DFT results

CHGNet 0.3.0+D3(BJ) (machine-learned potential) gives the (11-20) surface of LiAgCl2 in R3m (6.0 Å film) a specific surface energy of 0.26 J m⁻².
PBE+D3(BJ) gives an ultrathin sheet of trigonal WSSe in P3m1 (3 layers thick) (remark: doubtful) an ionization potential of 4.46 eV.
rev-vdW-DF2 predicts that an ultrathin sheet of monoclinic SnGeBi₄Te₈ in C2/m (2 layers thick) has an electron affinity χ of 4.53 eV.
PBE+D3(BJ) gives an ultrathin sheet of monoclinic TiZrSeS₅ in Pm (2 layers thick) an average nearest-neighbour interatomic distance of 2.343 angstrom, a height difference Δz between the highest and lowest atoms of 15.02 angstrom and an average interlayer spacing of 8.968 angstrom.
LAK predicts that the (110) surface of zinc-blende InP in F-43m (10.5 Å film) has an electron affinity χ of 3.92 eV. Experiment gives the (110) surface of InP (F-43m) an electron affinity of 4.38 eV (single crystal, (110) face, photoelectric threshold minus gap).
rVV10 predicts that HfTiSe4 in C2/m has a formation enthalpy of -1.17 eV per atom.
PBEsol gives trigonal TiHfCN in P3m1 an a of 3.073 angstrom, a lattice parameter c of 5.267 angstrom, a calculated density of 9.728 g/cc, an average nearest-neighbour interatomic distance of 2.187 angstrom and an average distance from Ti to its 6 nearest neighbors of 2.174 angstrom.
PBEsol predicts that an ultrathin sheet of NbZrHfTe₆ has an E_vac − E_F of 4.66 eV.